{"formula": "Sn2Se5", "sg": "C2/m", "xc": "HSE06", "remark": "without LO-TO splitting", "highest phonon wavenumber at q = 0 (without LO–TO splitting) [cm⁻¹]": 236}